{"formula": "a-InGaZnO4 at a low density of 5.24 g/cm³", "case": "O atom (bonded to 2 In and 1 Ga; to 3 In and 1 Ga without the defect; 2.87 Å from the defect) at an O vacancy holding one H (charge -1; as H on metal; the missing O was bonded to 2 In and 1 Ga; nearest metals In at 1.6 Å, In at 2.0 Å, In at 2.9 Å, In at 3.5 Å and Ga at 3.5 Å)", "xc": "r²SCAN", "remark": "not checked against measurements; a learned potential made the glass; metals trap two of the electrons, and in HSE06 such forms are almost never as stable as charge +1; without the cell's charged background, about 0.2 eV higher per unit of positive charge; with the core hole its sign may differ", "O 1s XPS binding energy shift (initial-state approximation) referenced to the mean of all O sites in the defect-free film [eV]": -0.46, "defect-induced initial-state shift in the O 1s binding energy of the same atom [eV]": -0.77}